Computed values

DFT (LDA) run on MnGeTe3 (space group R-3, #148), 2D form, 1L finished: net magnetic moment = 0.80 μB/atom
DFT-HSE06 run on Fe2NiAs (space group I4/mmm) finished: net magnetic moment = 1.54 μB/atom
HSE12s run on RhNi4 (space group I4/mmm) (remark: doubtful: the run may have ended in a false, metastable or unconverged electronic or spin state) finished: net magnetic moment = 0.94 μB/atom
HISS run on MgNbCo2(110) surface (space group Fm-3m, #225), 6.3 Å thick film finished: net magnetic moment = 0.50 μB/atom
DFT-PBEsol run on Fe2Si(101) surface (space group P4/mmm, #123), 10.5 Å thick film finished: net magnetic moment = 0.88 μB/atom
MS0 run on CeCrS3 (space group Pnma, #62) finished: net magnetic moment = 0.79 μB/atom
DFT-HSE06 run on Fe7Co(100) surface (space group I4/mmm, #139), 7.9 Å thick film finished: net magnetic moment = 2.80 μB/atom
r2SCAN+D3(BJ) run on CoC4N2H8O4 (space group C2/m, #12), 2D form, 1L finished: net magnetic moment = 0.16 μB/atom
DFT-HSE06 run on Mn2NiO8 (space group P-3), sheet, 2 layers finished: net magnetic moment = 0.18 μB/atom
HISS run on Co5NiB2 (space group C2, #5) finished: net magnetic moment = 1.11 μB/atom
LAK run on Mn2Co2Ni5 (space group C2/m) finished: net magnetic moment = 1.65 μB/atom
DFT-PBEsol run on Co2Ni2Cu (space group P-3m1, #164) finished: net magnetic moment = 0.86 μB/atom
DFT-PBEsol run on CoCu3 (space group C2/m, #12) finished: net magnetic moment = 0.35 μB/atom
DFT-r2SCAN run on Ta5Fe (space group P4/mmm), (101) surface, 12.1 Å film finished: net magnetic moment = 0.13 μB/atom
DFT-HSE06 run on NiAgCu4(10-10) surface (space group P-3m1, #164), 6.7 Å thick film finished: net magnetic moment = 0.13 μB/atom
N12 run on Fe2Ni3Cu(110) surface (space group P4/mmm, #123), 3.5 Å thick film finished: net magnetic moment = 1.25 μB/atom